According to ωB97M-V/SMD//B3LYP-D4 with no outer waters, [Al(SO4)2(H2O)4]⁻(aq) (octahedral, singlet, ligand bound by 2 sulfuryl O; ligand, in any protonation state: sulfate) has an orbital energy of the HOMO of -10.174 eV, an E_LUMO (possibly a diffuse state) of 0.537 eV, a ΔE_solv (continuum model) of -448.8 kJ/mol and a μ (center-of-mass origin) of 21.59 D.
According to rev-vdW-DF2//r2SCAN+rVV10, 3-hexyne adsorbed on clean (001) surface of C54-TiSi2 (lateral cell area: 1.57 nm²) (remark: not checked against measurements; the adsorbed molecule has a nearly broken bond; the slab has a lower form) has a molecular E_ads, negative for exothermic adsorption of -2.80 eV.
At the r2SCAN+rVV10 level, EtOH adsorbed on bare Al(111) (coverage 0.91 per nm², intact) shows a substrate deformation energy E_def,sub of 0.08 eV, an energy cost of distorting the adsorbate from its free geometry to its adsorbed geometry of 0.05 eV, an interaction term of the adsorption energy, with adsorbate and surface in their deformed geometries of -0.75 eV and a nonlocal dispersion contribution to the adsorption energy of -0.20 eV.
According to rev-vdW-DF2, the band of the torsion of OH bonded to Si (one mode per cell) at the reacting site after the step O-H* + Si(nPr)(OMe)3 → O-Si(nPr)(OMe)2* + MeOH on α-cristobalite SiO2(101) surface with 4.9 single silanol groups per nm² (lateral cell size 1.6 nm²) (remark: such values missed their lab check in r2SCAN+rVV10; the product may have lower forms) has a harmonic frequency ω of 846 1/cm.